DFT results

With PET-OMAD-S (machine-learned potential), we obtain for InY5Te4 (I4/m) a Voigt–Reuss–Hill shear modulus of 28.31 GPa, a Young's modulus (Voigt–Reuss–Hill average) of 73.04 GPa, a single-crystal elastic constant C11 of 125.7 GPa, a single-crystal elastic constant C12 of 31.67 GPa, a single-crystal elastic constant C13 of 13.12 GPa and a single-crystal elastic constant C33 of 154.9 GPa.
With PET-OMat-S (machine-learned potential), we obtain for Hg8N4ICl3 (P-3m1) a Voigt–Reuss–Hill shear modulus of 13.00 GPa, a Young's modulus (Voigt–Reuss–Hill average) of 35.63 GPa, a frequency of the highest optical mode at Γ in the computed cell of 664.8 cm-1, a ν_VRH of 0.370, a vL (polycrystal) of 3.025 km s⁻¹ and a transverse sound velocity vt of the polycrystalline aggregate of 1.372 km s⁻¹.
Calculations on MgCu2SnTe4 (P-42m) with PET-OMAD-S (machine-learned potential) yield a Voigt–Reuss–Hill shear modulus of 15.42 GPa, a Young's modulus (Voigt–Reuss–Hill average) of 41.64 GPa, a single-crystal elastic constant C11 of 58.71 GPa, a single-crystal elastic constant C12 of 39.61 GPa, a single-crystal elastic constant C13 of 39.93 GPa and a single-crystal elastic constant C33 of 59.51 GPa.
Calculations on InBi3Sn2Se8 (C2/m) with SevenNet-0 (machine-learned potential) yield a Voigt–Reuss–Hill shear modulus of 10.30 GPa, a Young's modulus (Voigt–Reuss–Hill average) of 26.46 GPa and a ν_VRH of 0.284.
With PET-OMat-S (machine-learned potential), we obtain for Ta4Cr3 (P6/mmm) a Voigt–Reuss–Hill shear modulus of 93.71 GPa, a Young's modulus (Voigt–Reuss–Hill average) of 246.6 GPa, a single-crystal elastic constant C11 of 352.7 GPa, a single-crystal elastic constant C12 of 160.7 GPa, a single-crystal elastic constant C13 of 153.1 GPa and a single-crystal elastic constant C33 of 366.4 GPa.
With MACE-MPA-0 (machine-learned potential), we obtain for AlCu2Co3Ni6 (Immm) a Voigt–Reuss–Hill shear modulus of 87.30 GPa, a Young's modulus (Voigt–Reuss–Hill average) of 225.9 GPa, a frequency of the highest optical mode at Γ in the computed cell of 315.9 cm-1, a mixing energy relative to Ni6Cu5Al and Ni6Co5Al in the Immm structure of 32.80 meV atom⁻¹, a ν_VRH of 0.293 and a vL (polycrystal) of 5.968 km s⁻¹.
With DFT (PBEsol), we obtain for Sc4PN3 (Pm-3m) a Voigt–Reuss–Hill shear modulus of 121.9 GPa, a Young's modulus (Voigt–Reuss–Hill average) of 292.0 GPa, a frequency of the highest optical mode at Γ in the computed cell of 549.0 cm-1, a ν_VRH of 0.198, a vL (polycrystal) of 8.957 km s⁻¹ and a transverse sound velocity vt of the polycrystalline aggregate of 5.498 km s⁻¹.
Calculations on Co5Fe3 (P3m1) with MEAM (force field) yield a Voigt–Reuss–Hill shear modulus of 73.04 GPa, a Young's modulus (Voigt–Reuss–Hill average) of 195.2 GPa, a single-crystal elastic constant C11 of 292.7 GPa, a single-crystal elastic constant C12 of 153.4 GPa, a single-crystal elastic constant C13 of 135.3 GPa and a single-crystal elastic constant C33 of 355.5 GPa.
Calculations on Cu5Sc (F-43m) with PET-OMat-S (machine-learned potential) yield a Voigt–Reuss–Hill shear modulus of 39.39 GPa, a Young's modulus (Voigt–Reuss–Hill average) of 106.3 GPa, a single-crystal elastic constant C11 of 161.8 GPa, a single-crystal elastic constant C12 of 96.09 GPa, a single-crystal elastic constant C44 of 44.46 GPa and a ν_VRH of 0.350.
With DFT (PBEsol), we obtain for CdHg2SeTe2 (Cmc21) a Voigt–Reuss–Hill shear modulus of 13.67 GPa, a Young's modulus (Voigt–Reuss–Hill average) of 37.19 GPa, a ν_VRH of 0.360, a vL (polycrystal) of 2.937 km s⁻¹, a transverse sound velocity vt of the polycrystalline aggregate of 1.373 km s⁻¹ and a θD^el of 144.4 K.
Calculations on Rb2PdBrCl2I (Amm2) with r2SCAN meta-GGA yield a Voigt–Reuss–Hill shear modulus of 7.08 GPa, a Young's modulus (Voigt–Reuss–Hill average) of 17.68 GPa, a mixing energy relative to Rb2PdCl3I and Rb2PdBr3I in the Amm2 structure of -1.627 meV atom⁻¹, a ν_VRH of 0.249, a vL (polycrystal) of 2.401 km s⁻¹ and a transverse sound velocity vt of the polycrystalline aggregate of 1.388 km s⁻¹.
With MACE-MPA-0 (machine-learned potential), we obtain for Zn2Mg8S8TeSe (Cm) a Voigt–Reuss–Hill shear modulus of 18.49 GPa, a Young's modulus (Voigt–Reuss–Hill average) of 49.71 GPa, a frequency of the highest optical mode at Γ in the computed cell of 381.1 cm-1, a mixing energy relative to Mg4ZnS4Se and Mg4ZnS4Te in the R3m structure of 2.641 meV atom⁻¹, a ν_VRH of 0.344 and a vL (polycrystal) of 5.334 km s⁻¹.
With PET-OMat-S (machine-learned potential), we obtain for AgRh3Ni4Pt (Cm) a Voigt–Reuss–Hill shear modulus of 73.60 GPa, a Young's modulus (Voigt–Reuss–Hill average) of 194.4 GPa, a frequency of the highest optical mode at Γ in the computed cell of 234.1 cm-1, a mixing energy relative to AgRh3Pt5 and AgRh3Ni5 in the Fmm2 structure of -9.476 meV atom⁻¹, a ν_VRH of 0.320 and a vL (polycrystal) of 4.876 km s⁻¹.
With PET-OMat-S (machine-learned potential), we obtain for SrAg3Ga2 (C2/m) a Voigt–Reuss–Hill shear modulus of 16.08 GPa, a Young's modulus (Voigt–Reuss–Hill average) of 43.74 GPa, a ν_VRH of 0.360, a vL (polycrystal) of 3.261 km s⁻¹, a transverse sound velocity vt of the polycrystalline aggregate of 1.524 km s⁻¹ and a θD^el of 182.3 K.
With PET-OMat-S (machine-learned potential), we obtain for Ga5CuFeBa (C2/m) a Voigt–Reuss–Hill shear modulus of 34.10 GPa, a Young's modulus (Voigt–Reuss–Hill average) of 85.17 GPa, a frequency of the highest optical mode at Γ in the computed cell of 290.1 cm-1, a mixing energy relative to BaFe2Ga5 and BaCu2Ga5 in the Immm structure of -3.268 meV atom⁻¹, a ν_VRH of 0.249 and a vL (polycrystal) of 3.957 km s⁻¹.
Calculations on Cd3PbS4 (Cm) with PET-MAD-S 1.6 (machine-learned potential) yield a Voigt–Reuss–Hill shear modulus of 12.63 GPa, a Young's modulus (Voigt–Reuss–Hill average) of 33.79 GPa, a ν_VRH of 0.338, a vL (polycrystal) of 3.089 km s⁻¹, a transverse sound velocity vt of the polycrystalline aggregate of 1.530 km s⁻¹ and a θD^el of 172.8 K.
With DFT (PBEsol), we obtain for InAuTe2 (P21) a Voigt–Reuss–Hill shear modulus of 10.27 GPa, a Young's modulus (Voigt–Reuss–Hill average) of 28.45 GPa, a ν_VRH of 0.385, a vL (polycrystal) of 2.580 km s⁻¹, a transverse sound velocity vt of the polycrystalline aggregate of 1.115 km s⁻¹ and a θD^el of 122.8 K.
With PET-MAD-S 1.6 (machine-learned potential), we obtain for MoVP2 (P-3m1) a Voigt–Reuss–Hill shear modulus of 156.8 GPa, a Young's modulus (Voigt–Reuss–Hill average) of 373.1 GPa, a single-crystal elastic constant C11 of 331.9 GPa, a single-crystal elastic constant C12 of 87.44 GPa, a single-crystal elastic constant C13 of 147.1 GPa and a single-crystal elastic constant C33 of 405.6 GPa.
Calculations on GaAl2Li3O6 (Cm) with DFT (PBEsol) yield a Voigt–Reuss–Hill shear modulus of 43.44 GPa, a Young's modulus (Voigt–Reuss–Hill average) of 111.9 GPa, a frequency of the highest optical mode at Γ in the computed cell of 869.6 cm-1, a mixing energy relative to LiAlO2 and LiGaO2 in the R3m structure of -2.357 meV atom⁻¹, a ν_VRH of 0.288 and a vL (polycrystal) of 6.723 km s⁻¹.
Calculations on Pt6Fe7 (R-3m) with MEAM (force field) yield a Voigt–Reuss–Hill shear modulus of 116.9 GPa, a Young's modulus (Voigt–Reuss–Hill average) of 299.2 GPa, a single-crystal elastic constant C11 of 382.6 GPa, a single-crystal elastic constant C12 of 171.8 GPa, a single-crystal elastic constant C13 of 136.2 GPa and a single-crystal elastic constant C33 of 383.8 GPa.
Calculations on MoBi6O12 (R-3) with PET-MAD-S 1.6 (machine-learned potential) yield a Voigt–Reuss–Hill shear modulus of 26.52 GPa, a Young's modulus (Voigt–Reuss–Hill average) of 70.16 GPa, a single-crystal elastic constant C11 of 95.48 GPa, a single-crystal elastic constant C12 of 42.26 GPa, a single-crystal elastic constant C13 of 37.93 GPa and a single-crystal elastic constant C33 of 186.9 GPa.
Calculations on Ca2WO5 (C2) with DFT (PBEsol) yield a Voigt–Reuss–Hill shear modulus of 30.95 GPa, a Young's modulus (Voigt–Reuss–Hill average) of 83.21 GPa, a ν_VRH of 0.344, a vL (polycrystal) of 5.210 km s⁻¹, a transverse sound velocity vt of the polycrystalline aggregate of 2.539 km s⁻¹ and a θD^el of 345.3 K.
Calculations on Cu6PdPt5 (P2/m) with EAM (force field) yield a Voigt–Reuss–Hill shear modulus of 51.54 GPa, a Young's modulus (Voigt–Reuss–Hill average) of 141.7 GPa, a ν_VRH of 0.374, a vL (polycrystal) of 4.033 km s⁻¹, a transverse sound velocity vt of the polycrystalline aggregate of 1.808 km s⁻¹ and a θD^el of 259.3 K.
Calculations on CuPd3Pt2 (P4/mmm) with EAM (force field) yield a Voigt–Reuss–Hill shear modulus of 59.87 GPa, a Young's modulus (Voigt–Reuss–Hill average) of 163.3 GPa, a single-crystal elastic constant C11 of 301.6 GPa, a single-crystal elastic constant C12 of 138.9 GPa, a single-crystal elastic constant C13 of 174.2 GPa and a single-crystal elastic constant C33 of 228.5 GPa.